Simulation summary

HSE06 run on Zn₂Ni₄TiGe in P4/mmm, P4/mmm site ordering, fraction of unlike pairs = 100% finished: theoretical energy gap = 0.0 eV
GGA-PBEsol run on SnGe5Se12 in C2, +2% uniaxial strain along [100], other dimensions held finished: theoretical energy gap = 1.5 eV
r2SCANh run on SnH₂Br₂ in C2/c finished: theoretical energy gap = 4.7 eV
LDA run on Sr₂AsI in R3̄m finished: theoretical energy gap = 1.4 eV
HSE06 run on Cu2Zn3Ga3 in R32, on the lattice of Ag2Zn3Ga3 finished: theoretical energy gap = 0.0 eV
r2SCAN+D3(BJ) run on NaRb₂NF₆ in Fm3̄m, using the Cs₂NaNF₆ cell parameters finished: theoretical energy gap = 3.2 eV
HSE06+D3(BJ) run on C₂Cl₄N₃P in Cmcm finished: theoretical energy gap = 4.9 eV
HSE12 run on Cd₃Mg₂S₃Se₂ in Imm2 finished: theoretical energy gap = 2.7 eV
HSE06@PBE run on WPb₃O₆ in Fm3̄m finished: theoretical energy gap = 1.2 eV
LDA run on CuAg₂AsSe₄ in Aem2 finished: theoretical energy gap = 0.0 eV
HSE06 run on Cd3ZnS3Te in P3m1, at 2 GPa finished: theoretical energy gap = 0.7 eV
HSE06 run on YKO₂ in P6₃/mmc, under 10 GPa pressure finished: theoretical energy gap = 5.8 eV
DD-r2SCANH run on CsRbNaAs in P63mc finished: theoretical energy gap = 1.1 eV
r²SCAN run on IrPtAg3Al5 in P4mm finished: theoretical energy gap = 0.0 eV
mBJ run on Sc₂Sr₂O₅ in P4/mmm, -3% strain along [100], no Poisson relaxation finished: theoretical energy gap = 4.1 eV
DD-RSH-CAM run on C₄Cl₃CoO₄Si in R3 finished: theoretical energy gap = 7.6 eV